With r2SCAN+U+rVV10, we obtain for Bi2CoSnO6 (P2_1/c, monoclinic) a maximum local magnetic moment of 2.58 μB and an E(lowest non-FM order) − E(FM) of -43 meV per magnetic atom.